V_N near the interfaces of Si3N4 on polar-terminated Al0.25Ga0.75N, 3.3 Å into the Al0.25Ga0.75N from interface 2, the N face, (000-1), of Al0.25Ga0.75N against Si3N4, at a site bonded to 1 Al + 3 Ga by HSE (remark: one site in one model; this method missed its lab check) → isotropic 69Ga hyperfine parameter at the most spin-polarized atom in charge state +2 198.9 MHz
fragmentation of cyclo[CH(SiI2)CHCHCHCH] into cyclopentadienyl and SiI2 (all species adsorbed) on the (021) plane of C49-TiSi2 (Si termination, axes ordered a < c < b) by optB88-vdW//rev-vdW-DF2 (remark: not checked against measurements; an adsorbate has partly split) → reaction energy E_rxn, non-interacting separate adsorbates -0.25 eV
gaseous SbMe, name: methylantimony by B2GP-PLYP-D3(BJ)//ωB97X-D3(BJ) (remark: not checked against measurements) → vertical ionization energy 7.96 eV, adiabatic IP 7.90 eV, EA (vertical) 0.85 eV, adiabatic electron affinity EA_ad 0.93 eV, anion vertical detachment energy 0.91 eV
surface reaction c-C6(ads) → chain-C6(ads) on Ru(0001), chain-C6: a chain of bare carbon atoms, ring-C6: a ring of bare carbon atoms by optB88-vdW//rev-vdW-DF2 (remark: the same calculation in rev-vdW-DF2 missed its lab check) → intrinsic activation energy of the surface step, from the adsorbed reactant 0.79 eV
hydrolysis of the Ge-H bond of Ge(SiH3)(OH)2-H (SiGe cluster model) in water, 3 further explicit waters, in pure water, associative path by ωB97M-V/SMD//B3LYP-D4 (remark: this method missed its lab check; the change with temperature is unreliable; ωB97M-V's barriers for Ge and SiGe are far above those from measured etch rates) → activation free energy at 80 °C (largest rise from the reactants or any earlier minimum) 151.3 kJ/mol, log10 k (Eyring, per bond, k in s⁻¹, 80 °C, pure water) -9.5, activation free energy at 160 °C (largest rise from the reactants or any earlier minimum) 164.9 kJ/mol, log10 k (Eyring, per bond, k in s⁻¹, 160 °C, pure water) -6.9
RuAl (space group Pm-3m), W on Ru's site by r²SCAN → W Bader charge -0.30 e, atomic magnetic moment of tungsten 0.0 μ_B, trace of the relaxation volume tensor 5.1 Å3, shortest W-Ru interatomic distance 2.63 Å, shortest W-Al interatomic distance 2.65 Å
pristine (0001) facet of α-phase Al2O3, C atom (bonded to 2 O, and to O of the surface) of intact adsorbed CO2, coverage 0.73 per nm² by r2SCAN ΔSCF on r2SCAN+rVV10 geometries (remark: less sure, as electrons probably drifted into a level that the hole pulls down) → C 1s core-level binding energy (CLBE, from the surface's pre-adsorption vacuum level, aligned to one measured peak) 295.84 eV
the first transition state in the aqueous cleavage of the Sn-O bond of Sn(OH)3-OSn(OH)3 (a cluster model of SnO2) by H2SO4, 3 further explicit waters, etchant at 1 mol/L, its parts already together, a path on which the metal first binds the new group; at this point: Sn-O forms by B3LYP-D4/C-PCM → Sn(central)–O(leaving) bond length 2.114 Å, magnitude of the imaginary frequency ν‡ 48 cm-1, bond-forming Sn–O distance 3.160 Å, angle θ between the incipient bond and the bond to the leaving group (LG) 80 degrees
the gas-phase dissociative ionization e⁻ + SiCl(OEt) → Si(OEt) + Cl⁺ + 2 e⁻ by ωB97M-V//ωB97X-D3(BJ) (remark: not checked against measurements) → thermochemical threshold Eth(0 K) 17.74 eV
hexagonal In2Sr (space group #194), r2SCAN structure by HSE → ⟨vF⟩ 6.11 ×10⁵ m/s
ZnS (space group P63mc), extrinsic stacking fault on (0001) by PBEsol on r2SCAN geometries (remark: not checked against measurements) → fault energy per unit area -20.6 mJ/m²
freestanding (010)-oriented monoclinic Hf0.5Zr0.5O2 (P21/c) thin film with a thickness of 7 cation layers, Hf and Zr in alternate planes, bare by r2SCAN on r2SCAN+rVV10 geometries (remark: not checked against measurements) → surface formation energy (mean of both faces) 1.50 J/m^2, relative energy with the bulk monoclinic (P21/c) phase set to zero 354.1 meV per cation, unsigned vacuum potential jump ΔV_vac between opposite faces 0.02 eV
amorphous mixed oxide of indium, gallium and zinc in the atomic proportions 4:2:3, O atom (bonded to 2 In and 1 Zn at 1.89 to 2.07 Å), defect-free, quenched sample 3 by r²SCAN (remark: such values missed their lab check; a learned potential made the glass) → ¹⁷O quadrupole coupling C_Q (eQV_zz/h) 5.29 MHz, electric-field-gradient (EFG) asymmetry η 0.05
amorphous mixed oxide of indium, gallium and zinc in the atomic proportions 5:1:3, O atom (bonded to 4 In; 2.93 Å from the defect) at an O vacancy (charge 0; the missing O was bonded to 2 In, 1 Ga and 1 Zn; nearest metals Ga at 1.7 Å, Zn at 1.7 Å, In at 2.5 Å, In at 3.0 Å and Ga at 3.5 Å) by r²SCAN (remark: such values missed their lab check; a learned potential made the glass) → ¹⁷O quadrupole coupling C_Q (eQV_zz/h) 1.94 MHz, electric-field-gradient (EFG) asymmetry η 0.68
electron-attachment-induced cleavage of vapor-phase WHCl into neutral WH and the atomic chlorine anion by PBE0-D3(BJ)//ωB97X-D3(BJ) (remark: not checked against measurements) → thermochemical threshold Eth(0 K) 0.80 eV
CH3CHCH(ads) → CH2CHCH(ads) + H(ads) on IrAl(110) with mixed Al/Ir termination by r2SCAN+rVV10//rev-vdW-DF2 (remark: not checked against measurements) → reaction energy E_rxn, non-interacting separate adsorbates 0.04 eV
the reaction CH3CH2CH2CH2* → CH3CH2CH2CH* + H* on Al-terminated γ-TiAl(110) by optB88-vdW//rev-vdW-DF2 (remark: the same calculation in rev-vdW-DF2 missed its lab check) → intrinsic activation energy of the surface step, from the adsorbed reactant 0.89 eV
amorphous TiO2 with 4.1 OH per nm², carrying the product of Ru(dmbd)(CO)3 → Ru(dmbd)(CO)2* + CO, reaction Ru(dmbd)(CO)2* + H2 → RuH(CO)2(dmbd·H)* (and then RuC8H12O2 leaves to the gas), 1.46 nm² cell by r2SCAN+rVV10 (remark: one patch of a glass that a learned potential made) → final-state (FS) bond length of the new H–C bond 1.15 Å, final-state (FS) bond length of the new Ru–H bond 1.62 Å
Hf0.5Zr0.5O2 (Pca2₁) doped with Si at 6.25% of the cation sublattice, (111) film at -1% biaxial strain, one quasi-random Hf15Zr15Si2O64 cell, single domain, axis 1 the long one and 3 along the polarization as counted from fluorite by r²SCAN (remark: not checked against measurements) → elastic constant C44 83 GPa, elastic constant C55 37 GPa, elastic constant C66 97 GPa
interstitial F at the coincidence interface of Si-terminated CoSi2(111) with N-terminated wurtzite AlN(000-1), one solute atom per 1.10 nm², matched at 9:13 surface cells, rotated by 13.9°, AlN strained by 0.7% and 0.7% by GGA-PBEsol (remark: the same calculation in r2SCAN missed its lab check; an idealized interface, with no sites tried inside the AlN; a lower, rearranged form isn't counted; a lower, rearranged form on a fracture surface isn't counted; the conductor would break within itself first) → solute-induced change in the work of separation per solute atom in the Rice-Wang model, solute on the CoSi2 side after fracture (negative = embrittling) -1.58 eV
amorphous In-Ga-Zn oxide (In:Ga:Zn = 1:3:2), In atom (neighbours O at 2.11, 2.15, 2.15, 2.19 and 2.25 Å; H at 2.17 Å; nearest metal Ga at 2.99 Å; 2.17 Å from the defect) at interstitial H (charge 0; as H on metal; nearest metals Zn at 1.9 Å, In at 2.2 Å, Ga at 2.2 Å, Ga at 3.1 Å and Ga at 3.3 Å) by r²SCAN (remark: a learned potential made the glass; the structure isn't a minimum in HSE06; this method's Ga and In couplings were 30 to 70% too small in two measured radicals; the isotropic part lacks core polarization; this form is never the stable one in HSE06) → ¹¹⁵In isotropic hyperfine coupling constant -214 MHz, smallest-magnitude eigenvalue of the In-115 hyperfine matrix -209 MHz, second-strongest principal hyperfine coupling to the indium-115 nucleus -215 MHz, largest-magnitude principal value of the ¹¹⁵In hyperfine tensor -220 MHz
nitrogen incorporated in place of oxygen in an amorphous In-Zn-O network (In-to-Zn ratio of 1 to 2), at an O site originally bonded to Zn at 1.96 Å, Zn at 2.03 Å, In at 2.06 Å, In at 2.46 Å, Fermi level at the conduction band minimum, against ½N2 and ½O2 by DD-PBE0 (remark: a learned potential made the glass; not checked against measurements, and a related check on crystals missed; a single hole may be bound too weakly; one site in one model) → E_f (q = 0) 4.57 eV
cubic C (carbon) (space group #227), in shear on (110) along [1-10], other stresses relaxed by r²SCAN → Cauchy shear stress τ under 40.2% shear deformation 139.4 GPa, Cauchy shear stress τ under 42% shear deformation 138.9 GPa, Cauchy shear stress τ under 45.5% shear deformation 134.3 GPa
BN (space group F-43m), Al on B's site, neutral by HSE → aluminum–nitrogen distance for the 4 closest nitrogen neighbors 1.74 Å, Al–N bond-stretching stiffness for each of the 4 N atoms closest to Al 23.3 eV/Å²